DFT results

Formula & Space group & Method & Remark & ΔE_f [eV per atom] \\
\hline
SrAu2Al3 & P6/mmm & MS-B86bl & - & -0.60 \\
MnZn3Te4 & P-42m, #111 & r2SCAN & - & -0.57 \\
KSeS7 & Cm, #8 & rVV10 & - & -0.28 \\
Pb3HgSe3Te & R3m & r2SCAN & - & -0.47 \\
In6NP5 & P3m1, #156 & HSE06 & - & -0.16 \\
RhPt2Al2 & P-3m1, #164 & AM05 & - & -0.83 \\
Hf2AlN & R-3m & LDA & doubtful: it includes the strain energy of another functional's geometry & -1.36 \\
W4MoC4 & I4/m, #87 & r2SCAN+rVV10 & - & 0.10 \\
SrZn2GaGe & Imm2, #44 & r2SCAN-L & doubtful: it includes the strain energy of another functional's geometry & -0.39 \\
Mg2HgSeTe2 & Cm, #8 & r2SCAN+rVV10 & doubtful: it includes the strain energy of another functional's geometry & -0.83 \\
Hf3InN4 & Pm-3m & MACE-MPA-0 (machine-learned potential) & - & -1.19 \\
NbCu & P4/mmm, #123 & r2SCAN & - & 0.08 \\
Al7P2As3Sb2 & R3m, #160 & PBEsol & - & -0.34 \\
SnSi5C2 & Amm2, #38 & PBEsol & - & 0.35 \\
TaRu2In & Fm-3m & BEEF-vdW & - & -0.32 \\
ZrNbW2N4 & Pmm2, #25 & r2SCAN & - & -0.89 \\